Computed values

Crystal; Symmetry; Case; Method; Remark; Vacuum work function [eV]
trigonal Co2 Cu1 Ni1; P3m1, #156; (11-20) face, 3.7 Å film; DFT-HSE06; doubtful; 4.17
monoclinic Na1 O6 Pb2 Ru1; P21/c, #14; (001) face, 12.1 Å film; DFT-r2SCAN; -; 4.49
orthorhombic ordered Sb2Se1.5Te1.5; Immm, #71; (010) face, 9.1 Å film; DFT (LDA); -; 4.54
As2Te3; -; neutral As vacancy in a sheet, 35-atom cell; DFT-HSE06; -; 5.27